## quartz (SiO2) (space group P3221), N in an interstitial position (N_{i}), charge 0, C1 symmetry, atom: the defect's N, with 1 O and 2 Si as neighbours
DFT-r2SCAN results
Einstein frequency along the stiffest axis (all other atoms fixed): 986 cm⁻¹
Einstein wavenumber along the intermediate principal axis (all other atoms fixed): 935 cm⁻¹
single-atom vibrational frequency in the softest direction with all other atoms frozen: 360 cm⁻¹

## diamond cubic Si (space group Fd-3m), Al on Si's site next to N on Si's site, charge 0, C3v symmetry, atom: the defect's N, with 3 Si and 1 Al as neighbours
DFT-r2SCAN results
Einstein frequency along the stiffest axis (all other atoms fixed): 458 cm⁻¹
Einstein wavenumber along the intermediate principal axis (all other atoms fixed): 452 cm⁻¹
single-atom vibrational frequency in the softest direction with all other atoms frozen: 436 cm⁻¹
largest wavenumber from the one-atom partial Hessian (rest of the 64-site supercell frozen, one k-point): 447 cm⁻¹

## 4H-SiC (space group P63mc), N–O complex (N_{i}–O_{i}), 4H polytype, charge -1, Cs symmetry, atom: the defect's N, with 1 C and 2 Si as neighbours
DFT-r2SCAN results
Einstein frequency along the stiffest axis (all other atoms fixed): 1106 cm⁻¹
Einstein wavenumber along the intermediate principal axis (all other atoms fixed): 825 cm⁻¹
single-atom vibrational frequency in the softest direction with all other atoms frozen: 332 cm⁻¹

## β-Si3N4 (space group P63/m), C on Si's site next to C on Si's site, charge -4, C1 but nearly Cs symmetry, atom: the defect's C nearest to C, with 1 C and 2 N as neighbours
DFT-r2SCAN results
remark: the structure may be metastable in r2SCAN; further local modes may be missing
Einstein frequency along the stiffest axis (all other atoms fixed): 1359 cm⁻¹
Einstein wavenumber along the intermediate principal axis (all other atoms fixed): 960 cm⁻¹
single-atom vibrational frequency in the softest direction with all other atoms frozen: 492 cm⁻¹

## monoclinic HfO2 (space group P21/c), B replacing Hf (BHf), charge -1, C1 symmetry, atom: the defect's B, with 3 O and 1 Hf as neighbours
DFT-r2SCAN results
Einstein frequency along the stiffest axis (all other atoms fixed): 1137 cm⁻¹
Einstein wavenumber along the intermediate principal axis (all other atoms fixed): 973 cm⁻¹
single-atom vibrational frequency in the softest direction with all other atoms frozen: 637 cm⁻¹

## sapphire (Al2O3), Si–vacancy complex (SiAl–VAl), charge -2, C3 symmetry, atom: the defect's Si, with 6 O as neighbours
PBEsol at r2SCAN's lattice results
Einstein frequency along the stiffest axis (all other atoms fixed): 525 cm⁻¹